Computed values

Crystal & Space group & Theory & Result \\
\hline
LuTe$_3$ & Cmcm, no. 63 & rev-vdW-DF2 & theoretical VBM–CBM gap 0.0 eV \\
Y2Zr4O11 & Cm & PBE & cell volume per atom 12 Å3/atom \\